[HSE06@PBE] ordered ZnSe0.5Te0.5 (space group P-4m2), substitutional Cd on the Zn site, 1 out of 16: computed largest eigenvalue gap in the neighborhood of the Fermi level = 1.791 eV, computed gap between the highest occupied and lowest unoccupied levels = 1.791 eV [observed: undoped ZnSe0.5Te0.5 (alloy, F-43m): band gap 2.12 eV]
[HSE06@PBE] ordered Y3In0.5Al0.5N4 (space group C2/m), substitutional C on the N site (site 3 of 4), doped with 6.25% carbon (remark: doubtful): computed largest eigenvalue gap in the neighborhood of the Fermi level = 0.728 eV
[PBEsol+D3] ordered Cd0.75Zn0.25S0.75Se0.25 (space group R3m), neutral Cu at an interstitial site, 32-atom supercell: computed largest eigenvalue gap in the neighborhood of the Fermi level = 0.658 eV, computed gap between the highest occupied and lowest unoccupied levels = 0.000 eV
[GGA-PBE] ordered Hf0.5Zr0.5O2 (space group P-4m2): computed largest eigenvalue gap in the neighborhood of the Fermi level = 4.215 eV, computed gap between the highest occupied and lowest unoccupied levels = 4.215 eV